Calculated properties

Mn₃Sr₄O₁₀ (#64) by a learned potential, on slabs that it relaxed and DFT didn't -> weighted surface energy ⟨γ⟩ from the Wulff construction (slabs optimised with an ML potential, not with DFT) 1.10 J/m², relative area of the predominant {hkl} family on the equilibrium crystal shape (ECS), from MLIP-optimized slabs without DFT reoptimization 28 %, equilibrium morphology flatness from MLFF-optimised slabs without DFT re-optimisation 1.012, elongation of the Wulff polyhedron based on surface slabs relaxed by a machine-learned force field instead of DFT 1.02, sphericity of the equilibrium crystal shape from slabs relaxed with a machine-learning potential rather than DFT 0.92
β-InSe (P63/mmc), Pt on In's site by the study of a defect (r²SCAN+rVV10, along one configuration coordinate) -> full width at half maximum of the defect emission at 300 K 0.30 eV, HR factor of the defect 20.0
Sc₄As₃Se (#166) by r2SCAN meta-GGA -> formation energy per atom -1.7 eV atom⁻¹
ordered K₀.₅Li₀.₅BiS₂ (#63) by r²SCAN+rVV10 -> V/N 24 A^3/atom
Cd₄HoCa (#191) by r2SCAN meta-GGA -> modulus of elasticity in shear 31 GPa, Young's modulus 76 GPa
Ga₂Zn₃Se₆ (#146) by r2SCAN meta-GGA -> magnetic moment 0.0 μB per atom
Be₂CdSe₃ (#36) by r2SCAN meta-GGA -> formation energy per atom -0.9 eV atom⁻¹
V₂CrLi₃O₆ (#12) by r²SCAN+U+rVV10 -> ρ_calc 4.27 g cm⁻³, ΔE vs. competing phases 2 meV per atom
perovskite calcium ruthenium trioxide, (010)-oriented surface by RPBE -> RPBE adsorption energy of H -0.69 eV, CH₃ adsorption energy using the revised PBE functional of Hammer, Hansen and Nørskov 0.56 eV, RPBE-calculated ΔE_ads(H) − ΔE_ads(CH₃) -1.25 eV
HfBi₂₄Sb₇Se₄₈ (#8) by r²SCAN+rVV10 -> modulus of elasticity in shear 9 GPa, Young's modulus 25 GPa
BaRbPS₄ (#62) by HSE06 hybrid DFT -> theoretical bandgap 3.3 eV
Bi₂BaO₆ (#162) by HSE06 hybrid DFT -> theoretical bandgap 2.8 eV [experimental value: optical gap 1.93 eV (diffuse reflectance)]
HfGeO4 (I41/a), Cr on Ge's site by the study of a defect (r²SCAN, along one configuration coordinate) -> full width at half maximum of the defect emission at 300 K 0.73 eV, HR factor of the defect 17.0
Sc3GaN2 (P63/mmc) by DFT-LDA -> modulus of elasticity in shear 101 GPa, Young's modulus 245 GPa
LaBaN₄ (#5) by r2SCAN meta-GGA -> surface energy of the most stable facet and termination 0.37 J/m², work function of the most stable termination of the lowest-energy surface 3.08 eV
MoO2Br2 (Cc) by r²SCAN+D4 -> ρ_calc 4.21 g cm⁻³, ΔE vs. competing phases -38 meV per atom
Bi₂LaLi₂Na (#164), Fe interstitial (Feᵢ) by r²SCAN+rVV10, against HSE06's band edges -> donor level below the CBM 0.07 eV, deepest defect energy level (above the VBM or below the CBM, whichever is closer) 0.07 eV
GaFeTeO₆ (#163) by HSE06 hybrid DFT -> theoretical minimum direct energy gap 3.51 eV, ρ_calc 6.12 g cm⁻³, ΔE vs. competing phases 74 meV per atom
GaFeTa₄ (#124), temperature: 1600 by PET-OMat -> difference between the highest and lowest coefficients of linear thermal expansion along the lattice axes over 300–1600 K, from molecular dynamics with a universal machine-learning interatomic potential 4.3 10⁻⁶/K
Mg₃Li₂Si₂ (#10) by HSE06 hybrid DFT -> theoretical bandgap 0.4 eV
AlPt₂NdSi (#129), (100)-oriented surface by r2SCAN meta-GGA -> surface energy σ 1.4 J/m²
La3Ga4 (R-3) by r2SCAN meta-GGA -> ρ_calc 6.42 g cm⁻³, ΔE vs. competing phases 145 meV per atom, cohesive energy per atom 3.91 eV atom⁻¹, Fermi-level density of states 0.70 per eV per atom
CoSr₂BaO₅ (#140) by HSE06 hybrid DFT -> formation energy per atom -2.3 eV atom⁻¹
La3Tb (I4/mmm) by r2SCAN meta-GGA (remark: 4f moments left out) -> magnetic moment 0.0 μB per atom